First-principles data

r²SCAN+rVV10 run on Sb(NMe2)3 adsorbed on bare Cu(111), coverage 1.14 per nm², intact finished: shortest Sb_ads–Cu_surf bond distance = 2.56 Å, shortest N_ads–Cu_surf bond distance = 2.02 Å, largest Δd(Sb-N) on adsorption = 0.325 Å, largest Δd(C-N) on adsorption = 0.015 Å, largest Δd(C-H) on adsorption = 0.011 Å